{"formula": "C15 TaV2", "sg": "No. 227", "xc": "optB88-vdW", "softest optical mode frequency at q = 0 (negative if unstable) [cm⁻¹]": 148.0}